DFT results

Task: estimate the DFT-r2SCAN result for a single oxygen vacancy flanked by 2 N that substitute for 2 O, near the interface of amorphous HfO$_{2}$ on amorphous In$_{2}$O$_{3}$ (depth in a-HfO$_{2}$ = 1.0 Å, relative to interface 1) (remark: one site in one model; one charge is only metastable; involves a charge at which two N have bonded as N2 or its anion; the defect moves or rebonds away from this site; a nearby site is lower; a lower state of another sort isn't counted; includes a wider rearrangement of the stack; an unsure charge correction; its depth differs with its charge; the same calculation in HSE06 missed its lab check).
Answer: Fermi level above the amorphous In$_{2}$O$_{3}$ VBM at which charge states +5 and +4 have equal formation energy 3.25 eV

Q: What does r2SCAN+rVV10 give for Re5 cluster adsorbed on monolayer MoTe$_{2}$ (lowest in energy among the heaped or upright isomers) (remark: the program warned about an electronic state)?
A: The minimum Re–Re distance within the cluster is 2.26 Å, the d$_{min}$ to surface Te is 2.58 Å, the overall charge state of the cluster from Bader charge analysis is 0.38 e, the net Hirshfeld spin moment of the cluster is 1.2 μ_B and the adhesion energy of the cluster to the support, without cluster relaxation energy (positive = attractive) is 5.58 eV.

Q: What does HISS + transition-state theory with r2SCAN prefactors give for oxygen vacancy in amorphous mixed In–Ga oxide, metal ratio In:Ga = 1:5 (sample #3, 180 atoms) (remark: a learned potential made the glass; not checked against measurements; corrected for the glass's own relaxation)?
A: The log10 D$_{eff}$ [cm²/s] (T = 100 °C, E$_{F}$ = CBM, trapping at q = 0) is -31.4, the log10 D$_{eff}$ [cm²/s] (T = 200 °C, E$_{F}$ = CBM, trapping at q = 0) is -24.9, the log10 D$_{eff}$ [cm²/s] (T = 300 °C, E$_{F}$ = CBM, trapping at q = 0) is -20.7 and the log10 D$_{eff}$ [cm²/s] (T = 400 °C, E$_{F}$ = CBM, trapping at q = 0) is -17.7.

Task: estimate the TASK result for an O vacancy near the interface of amorphous SiO2 on β-Ga2O3(010) (1.5 Å into the amorphous SiO2 from interface 1, at a site bonded to 2 Si) (remark: one site in one model; includes a wider rearrangement of the stack; the same calculation in HSE06 missed its lab check).
Answer: (+2/0) CTL referenced to the VBM of β-Ga$_{2}$O$_{3}$ 1.12 eV

Q: What does collision-limit rate theory on PW6B95-D3(BJ)//ωB97X-D3(BJ) give for the gas-phase protolysis Ir(acac)(cod) + (CH3)3CNH2 → Ir((CH3)3CNH)(cod) + Hacac (Hacac: acetylacetone (enol), acac: acetylacetonate, cod: 1,5-cyclooctadiene) (remark: the same calculation in ωB97M-V missed its lab check on rates; no saddle was found, and the real rate may be far lower)?
A: The log10 of an upper limit on the rate constant (cm³ molecule⁻¹ s⁻¹) at 100 °C in the high-pressure limit is -29.2, the log10 of an upper limit on the rate constant (cm³ molecule⁻¹ s⁻¹) at 200 °C in the high-pressure limit is -24.9, the log10 of an upper limit on the rate constant (cm³ molecule⁻¹ s⁻¹) at 300 °C in the high-pressure limit is -22.1 and the log10 of an upper limit on the rate constant (cm³ molecule⁻¹ s⁻¹) at 400 °C in the high-pressure limit is -20.1.

Q: What does rev-vdW-DF2 give for the band of the symmetric Hf-O stretch of OH bonded to two Hf (mixed with the Hf-O stretch of OH bonded to Hf; one mode per cell) on a-HfO$_{2}$ with 6.7 surface OH sites per nm² (supercell cross-section 1.2 nm²) (remark: not checked against measurements; one small patch, and a learned potential made the glass; less sure, as it couples to atoms that were held)?
A: The IR intensity per cell with the field normal to the surface is 26 km/mol.

Q: What does RPBE on rescaled r2SCAN geometries give for cleavage on the (10-11) plane of ZrB2 (P6/mmm) (AlB2-type structure, cut between atomic planes 1.45 Å apart, with B outermost on both sides) (remark: not checked against measurements)?
A: The work of cleavage into two relaxed (1×1) surfaces is 5.31 J m⁻², the rigid W$_{sep}$ (both faces together, unrelaxed) is 5.71 J m⁻² and the critical stress σ$_{c}$ for rigid cleavage, estimated at the r²SCAN peak-stress opening is 44.9 GPa.

Task: estimate the HSE06+D3(BJ) result for an O vacancy with 2 N in place of 2 O beside it near the interface of amorphous HfO2 on monolayer WS2 (1.1 Å into the amorphous HfO2 from interface 1) (remark: one site in one model; a metastable level; involves a charge at which two N have bonded as N2 or its anion; a nearby site is lower; a lower state of another sort isn't counted; includes a wider rearrangement of the stack; this method missed its lab check).
Answer: trap energy above the valence band of 1L WS$_{2}$, +3/+2 transition 1.32 eV

Task: estimate the DFT-PBEsol result for randomly placed Al vacancies in Cu2Al3 (P-3m1) (6.0 per 100 lattice sites, or 10% of the Al sites).
Answer: electronic density of states at the Fermi energy, N(E$_{F}$) 0.23 states/(eV atom)

Task: estimate the RPBE at r2SCAN's lattice result for Al on Sc's site next to a vacancy of O in cubic Sc2O3 (Ia-3) (charge +1, C1 symmetry).
Answer: shortest Al–O bond length at the defect 1.854 Å

Q: What does HSE06+D3(BJ) give for near-interface V_S, amorphous Al$_{2}$O$_{3}$ on 1L MoS$_{2}$ (1.5 Å into monolayer MoS$_{2}$ from interface 1, site bonded to 3 Mo) (remark: one site in one model; this method missed its lab check)?
A: The isotropic 95Mo hyperfine parameter at the most spin-polarized atom in charge state +1 is -32.7 MHz.

Task: estimate the DFT-r2SCAN result for an O atom (bonded to 1 In, 1 Ga and 1 Zn; 3.32 Å from the defect) at an O vacancy with one H 2.5 Å away (charge -1; as H on metal; the missing O was bonded to 2 In and 2 Zn; the metals nearest to the vacant site are In at 1.7 Å, Zn at 1.8 Å, In at 2.1 Å, Zn at 2.3 Å and Ga at 3.4 Å) in low-density amorphous InGaZnO$_{4}$ (5.24 g/cm³) (remark: such values missed their lab check; a learned potential made the glass; it may ionize in a larger cell; metals trap two of the electrons, and in HSE06 such forms are almost never as stable as charge +1).
Answer: nuclear quadrupole coupling constant C_Q of ¹⁷O -4.86 MHz and quadrupolar asymmetry parameter η$_{Q}$ 0.53

Q: What does DFT-r2SCAN give for $\mathrm{Na_{i}}$ in trimolybdenum silicide (Mo$_{3}$Si) (No. 223) (remark: not checked against measurements)?
A: The Na defect formation energy (reference: elemental bulk Na) is 9.62 eV.

Task: estimate the dielectric-dependent range-separated hybrid r2SCAN result for an adatom of Zr on free-standing monolayer ZrNCl (β) (remark: a further charge may be stable).
Answer: equilibrium charge state at midgap 2 e, maximum stable charge state 2 e and stable charge state, min. 0.00 e

Task: estimate the PBEsol ΔSCF on r2SCAN+rVV10 geometries result for an N atom (bonded to 3 C; one of 2 alike) of intact adsorbed 1,3-dimethylimidazol-2-ylidene on ZrO$_{2}$($\bar{1}$11) (monoclinic, hydroxylated, bridging OH at 4.5 nm⁻²) (at a coverage of 0.75/nm²) (remark: not checked against measurements; a bond of the surface opens).
Answer: N 1s core-level binding-energy shift relative to N with 3 C neighbours in gaseous 1,3-dimethylimidazol-2-ylidene -0.06 eV

Q: What does DFT-r2SCAN give for an O atom (bonded to 2 In and 1 Ga; 3.15 Å from the defect) at an O vacancy holding one H (charge +1; as H on metal; the missing O was bonded to 4 In; nearest metals In at 2.1 Å, In at 2.3 Å, In at 2.5 Å, In at 2.6 Å and Ga at 3.3 Å) in amorphous In-Ga-Zn oxide (In:Ga:Zn = 4:1:1) (remark: not checked against measurements; a learned potential made the glass; without the cell's charged background, about 0.2 eV higher per unit of positive charge; with the core hole its sign may differ)?
A: The O 1s XPS binding energy shift (initial-state approximation) referenced to the mean of all O sites in the defect-free film is 0.56 eV and the initial-state contribution to the O 1s binding energy shift, referenced to the same atom with no defect present is 0.21 eV.

Task: estimate the DFT-HSE06 result for HfO$_{2}$, tetragonal, S.G. P42/nmc, cation sites 3.12% Ba and 6.25% Ta (stress-free, Hf$_{29}$Ta$_{2}$BaO$_{64}$ SQS supercell, one configuration) (remark: not checked against measurements; the tetragonal cell is distorted, and is tetragonal only on average).
Answer: theoretical band gap (counting any defect levels) 5.5 eV

Q: What does RPBE//r2SCAN+rVV10 give for the reaction O(surface) + Cl2(g) → 2 Cl(surface) + 1/2 O2(g) on initially bare rutile GeO2(110), after replacing 1.9 O per nm² by 2 Cl each (1.07 nm² cell) (remark: not checked against measurements; sensitive to the slab's thickness)?
A: The average reaction energy from zero to this coverage is 0.13 eV.

Task: estimate the DFT-r2SCAN result for substitutional C on an O site with added H near the amorphous Al$_{2}$O$_{3}$/amorphous InGaZn$_{4}$O$_{7}$ interface (depth in a-Al$_{2}$O$_{3}$ = 0.3 Å, relative to interface 1) (remark: one site in one model; includes a wider rearrangement of the stack; its depth differs with its charge; the passivant doesn't stay bonded at the defect; an unsure charge correction; not checked against measurements).
Answer: detachment energy of hydrogen as a free atom, with the charge state staying at +6 2.53 eV

Task: estimate the DFT-r2SCAN result for the $\mathrm{Mg_{In}}$-$\mathrm{V_{In}}$ associate in bixbyite indium sesquioxide (No. 206) (first In site 6-coordinate by O, mean 2.18 Å, second In site 6-coordinate by O, mean 2.19 Å, spin-only moments 2 μB (charge 0) and 1 μB (charge -1)) (remark: such energies were too low in their lab check).
Answer: E$_{opt}$ (vertical), electron photoionization to the conduction band from charge -1 1.48 eV

Q: What does DFT-PBEsol give for a Re monomer on Ta(110) (remark: the same calculation in r2SCAN+rVV10 missed its lab check on metal adatoms)?
A: The adsorption energy referenced to the isolated gas-phase atom (negative if bound) is -7.670 eV.

Q: What does HSE06 + one-dimensional multiphonon theory give for $\mathrm{Rh_{Hf}}$ in ordered Hf$_{0.5}$Zr$_{0.5}$O$_{2}$ (No. 7) (net spin moment: 1 μB for charge -2, 0 μB for charge -3, metastable defect configuration for charge -3) (remark: a lower electronic state was found; one vibration describes it poorly; such values missed their lab check badly, and real capture can be far faster)?
A: The direct multiphonon electron capture cross-section at 300 K, charge state -2 is 3.9e-18 cm², the direct multiphonon electron capture cross-section at 150 K, charge state -2 is 3.2e-19 cm², the direct multiphonon electron capture cross-section at 450 K, charge state -2 is 1.2e-17 cm², the nonradiative electron capture coefficient at 300 K, direct multiphonon emission, for a center initially in charge state -2 is 3.4e-11 cm³/s and the activation energy of the electron capture cross-section near 300 K, charge state -2 is 0.08 eV.

Q: What does r2SCAN-D4//ωB97X-D3(BJ) give for gaseous Cr(C2H4)(CO)4⁺ (quartet, cation of: tetracarbonyl(ethylene)chromium) (remark: a ground state's spin is unsure)?
A: The doublet–quartet electronic energy gap (E$_{D}$ − E$_{Q}$) is -0.25 eV.

Q: What does r2SCAN + one-dimensional multiphonon theory with HSE06 coupling give for $\mathrm{Pt_{i}}$ in elemental silicon (Si) (total magnetic moment 1 μB for q = +1 and 0 μB for q = 0) (remark: one charge would lose its carrier to a band; depends on the cell's size; from an extrapolated curve; such values missed their lab check badly, and real capture can be far faster)?
A: The σ$_{p}$(T = 300 K) for direct multiphonon capture of a hole at a defect of charge 0 is 4.9e-16 cm².

Q: What does r2SCAN-D4//ωB97X-D3(BJ) give for the product complex of the gas-phase ligand exchange BHBr2 + AlH3 → BH2Br + AlH2Br (singlet) (remark: not checked against measurements)?
A: The H − H(separated reactants) at 298 K is -238.8 kJ/mol.

Q: What does r2SCAN+rVV10 give for HfO$_{2}$:Nd (Pca2₁, 6.25% cation-site substitution, 1.56% of O sites vacant for charge balance) (on a (001) polar-phase template at 0% epitaxial strain, in its own energetically favored orientation, one Hf$_{30}$Nd$_{2}$O$_{63}$ quasirandom configuration) (remark: not checked against measurements)?
A: The minimum pseudocubic lattice parameter is 5.041 Å, the median of the three pseudocubic lattice parameters is 5.083 Å and the longest pseudocubic lattice parameter is 5.258 Å.

Task: estimate the HSE06-D3(BJ)//r2SCAN+rVV10 result for the reaction O-H* + Ta(NMe2)5 → O-Ta(NMe2)4* + HNMe2 (first ligand exchange) on hydroxyl-terminated β-Ga$_{2}$O$_{3}$(010), 5.8 terminal OH and 5.8 bridging OH per nm² (periodic surface cell, 1.37 nm²) (remark: r2SCAN+rVV10 missed its lab check on barriers; other bonds change too).
Answer: reverse reaction barrier relative to the adsorbed product state 0.62 eV

Q: What does r2SCAN+rVV10 give for a top Ga atom (originally bonded to 3 N and 3 F) carrying 1 C2H5 (the surface has 1 F fewer) on GaN(0001), with three F for every four top Ga atoms (1.40 nm² cell) (remark: the polar slab has an unscreened field)?
A: The atoms-in-molecules (AIM) Bader charge of Ga is 1.52 e, the total Bader charge of the ligands is -0.31 e, the displacement of the Ga atom away from the surface is 0.09 Å, the length of the shortest bond between Ga and a surface atom is 1.99 Å and the CN of Ga to the surface (remaining bonds, excluding ligands) is 3.

Q: What does DFT-HSE06 give for the $\mathrm{Ca_{Al}}$-$\mathrm{V_{O}}$ associate in alpha-aluminium oxide (most favourable atomic arrangement for each defect charge) (remark: the supercell may bias an open shell's anisotropy; not checked against measurements)?
A: The ΔE$_{f}$ (q = 0) at a hydrostatic volume change ΔV/V$_{0}$ = -1.5% is 212 meV, the ΔE$_{f}$ (q = 0) at a hydrostatic volume change ΔV/V$_{0}$ = +1.5% is -217 meV, the ΔE$_{form}$ (-2% biaxial strain, (001) plane, q = 0) is 529 meV, the ΔE$_{form}$ (+2% biaxial strain, (001) plane, q = 0) is -588 meV, the change in defect formation energy at -1% strain under uniaxial stress along [100] for charge state 0, most favorable orientation is 69 meV and the change in defect formation energy at +1% strain under uniaxial stress along [100] for charge state 0, most favorable orientation is -122 meV.

Q: What does optB86b-vdW give for a 5-layer stack of InSe in AbbA BccB CaaC BccB AbbA stacking (sites lettered from the bottom, anions in capitals) (remark: not checked against measurements; sensitive to the choice of valence shells)?
A: The interlayer binding energy per interface is 18.84 meV Å⁻².

Task: estimate the rev-vdW-DF2 result for cyclo[CH(SiH)CHCHCHCH] adsorbed on Mo/Si-terminated tetragonal MoSi$_{2}$(110).
Answer: nearest surface Mo distance from adsorbate Si 2.46 Å, shortest adsorbate-surface Si-Si bond length 2.53 Å, nearest surface Si distance from adsorbate C 1.96 Å, nearest surface Mo distance from adsorbate C 2.35 Å, d_Si–H of the adsorbed species 1.51 Å and d_Si–C of the adsorbed species 1.94 Å

Q: What does rev-vdW-DF2 give for the decomposition of surface-bound RhF$_{6}$ to surface-bound RhF$_{5}$ and F on Si-terminated MnP-type RhSi(011) (b < a < c) bearing a Cl precoverage of 7.6 per nm² (cell cross-section 1.58 nm^2) (remark: the layer rearranges into a higher form than its reference, and a lower one may exist)?
A: The Rh-F bond length in the transition state (breaking bond) is 2.65 Å, the TS imaginary mode frequency with a frozen slab (absolute value) is 50 cm^-1, the q$_{Bader}$(ads) at the TS is -2.14 e and the ΔZPE‡ (forward) is -0.02 eV.